We ran ωB97X-D3(BJ) on the transition state of the gas-phase protolysis MoCp2Cl2 + N2H4 → Mo(NH2NH)CpCl2 + CpH (singlet path) and found that its distance between the Mo and C atoms of the bond being broken is 2.61 Å, its Mayer bond index of the breaking Mo···C bond is 0.81, its distance between the H and N atoms of the bond being broken is 1.37 Å, its Mayer bond index of the breaking H···N bond is 0.32, its incipient Mo–N bond distance is 2.09 Å and its Mo–N Mayer bond order (forming bond) is 1.41.
When the transition state of the gas-phase reaction MoH2Cp2 + C6H5OH → MoH2(OC6H5)Cp + CpH (singlet path; second reactant: a molecular model of a phenolic hydroxyl; surface modeled: an oxidised carbon mask, or a resist) is calculated with ωB97X-D3(BJ), the distance between the Mo and C atoms of the bond being broken is 2.17 Å, the Mayer bond index of the breaking Mo···C bond is 1.94, the distance between the H and O atoms of the bond being broken is 1.23 Å, the Mayer bond index of the breaking H···O bond is 0.38, the incipient Mo–O bond distance is 2.14 Å and the Mo–O Mayer bond order (forming bond) is 0.35.